- MgZnSe2 (P-4m2), point defect Sn_Zn, an ordered alloy: r2SCAN+rVV10 number of unpaired electrons per defect of charge +2 0.0, number of unpaired electrons per defect of charge +1 1, number of unpaired electrons per defect of charge 0 0.0, Sn site-projected magnetic moment inside the PAW augmentation sphere, defect charge +1 0.18 Bohr magnetons
- ZnInGaO4 (R3m), Sr on Ga's site: DFT (r2SCAN) number of unpaired electrons per defect of charge +1 0.0
- zinc-blende CdTe (F-43m), K on Cd's site: r2SCAN+rVV10 number of unpaired electrons per defect of charge 0 1, number of unpaired electrons per defect of charge -1 0.0
- Ge4SeS3 (P-1), point defect Ni_i, an ordered alloy: r2SCAN+rVV10 (remark: a lower state may be missing) number of unpaired electrons per defect of charge +1 1, number of unpaired electrons per defect of charge 0 0.0, number of unpaired electrons per defect of charge -2 0.0, Ni site-projected magnetic moment inside the PAW augmentation sphere, defect charge +1 0.53 Bohr magnetons